First-principles data

## Cu2InAlS4 (space group I-42m), Pb substituting for Cu, 1 in 8
WC results
remark: doubtful: it includes the strain energy of another functional's geometry
substitution energy: 1.92 eV

## tetragonal strontium titanate (space group I4/mcm), Pb incorporated on the Sr sublattice, 1/8 substitution
vdW-DF results
remark: doubtful: it includes the strain energy of another functional's geometry
substitution energy: 4.75 eV

## Bi2Al4O9 (space group Pbam), Cd substituting for Al (6-fold site), 1 in 8
r2SCAN+D3(BJ)-ATM results
substitution energy: 7.83 eV

## Sc2MnS4 (space group C2/m), As incorporated on the S sublattice (4-fold site), 1/16 substitution
PBEsol results
substitution energy: 2.43 eV

## TiAu3Zn2 (space group P4/mmm), Mg incorporated on the Zn sublattice, 1/8 substitution
r2SCAN+D3(BJ)-ATM results
substitution energy: -0.73 eV

## In2Al4N5As (space group P3m1), Er incorporated on the In sublattice (site 2 of 2), 1/8 substitution
PET-OMat-S (machine-learned potential) results
substitution energy: -3.00 eV

## Sn3Si4Ge7 (space group R3), Sb incorporated on the Ge sublattice (site 2 of 3), 1/14 substitution
rev-vdW-DF2 results
remark: doubtful: the k-mesh, or the interpolation on it, may be too coarse
substitution energy: 0.47 eV

## Cd3SnS4 (space group P4/mmm), P incorporated on the S sublattice (next to 5 Cd and 1 Sn), 1/16 substitution
r2SCAN+SOC results
remark: doubtful: it includes the strain energy of another functional's geometry
substitution energy: 1.40 eV

## BaFeAl3 (space group Pm-3m), Cu incorporated on the Fe sublattice, 1/7 substitution
r2SCAN results
substitution energy: 0.91 eV

## ScPtGa (space group P31m), Hg substituting for Ga, 1 in 9
SevenNet-0 (machine-learned potential) results
substitution energy: 1.02 eV

## ordered PbS0.2Se0.4Te0.4 (space group Fmm2), Br incorporated on the Te sublattice (site 1 of 2), 1/6 substitution
HSE06 results
remark: doubtful
substitution energy: -0.11 eV

## ZrSn3S4Se4 (space group C2/m), Br substituting for S (next to 2 Sn and 1 Zr), 1 in 8
HSE06 results
remark: doubtful: it includes the strain energy of another functional's geometry
substitution energy: -0.35 eV

## RhPtGe (space group F-43m), Pd incorporated on the Rh sublattice, 1/8 substitution
LDA results
remark: doubtful: it includes the strain energy of another functional's geometry
substitution energy: -0.14 eV

## AuCu4Zn4 (space group I4/mmm), Hg incorporated on the Zn sublattice, 1/12 substitution
r2SCAN+SOC results
remark: doubtful: it includes the strain energy of another functional's geometry
substitution energy: 0.74 eV

## stannite copper zinc germanium selenide (space group I-42m), Ti incorporated on the Ge sublattice, 1/4 substitution
TM results
remark: doubtful: it includes the strain energy of another functional's geometry
substitution energy: -1.73 eV

## PtAgCu2 (space group I4/mmm), Au incorporated on the Cu sublattice, 1/16 substitution
HSE06 results
substitution energy: 0.31 eV

## MgZn3O4 (space group Cc), Ga substituting for Zn (site 3 of 3), 1 in 12
SevenNet-l3i5+D3(BJ) (machine-learned potential) results
substitution energy: -0.37 eV

## M'-yttrium tantalate (space group P2/c), Fe incorporated on the Ta sublattice, 1/4 substitution
r2SCAN results
substitution energy: 7.74 eV

## ordered ZrS0.4Se1.6 (space group P-1), Sb incorporated on the S sublattice, 1/4 substitution
r2SCAN+D3(BJ) results
substitution energy: 3.18 eV

## Na2MoO4 (space group Fddd), Cr substituting for Mo, 1 in 4
PBEsol results
substitution energy: 0.66 eV

## Ta2Al (space group I41/amd), W incorporated on the Ta sublattice (next to 6 Al and 6 Ta), 1/16 substitution
r2SCAN+SOC results
remark: doubtful: it includes the strain energy of another functional's geometry
substitution energy: 0.68 eV

## ScBr3, Te substituting for Br in a sheet, 1 in 24
MACE-MPA-0 (machine-learned potential) results
substitution energy: 2.06 eV

## ScBi2InO6 (space group R3), Pb incorporated on the Bi sublattice (site 2 of 2), 1/8 substitution
HSE06 results
substitution energy: 1.39 eV

## 2H-silicon carbide, vanadium incorporated on the Si sublattice, 1/18 substitution
PET-OMat-S (machine-learned potential) results
substitution energy: 1.91 eV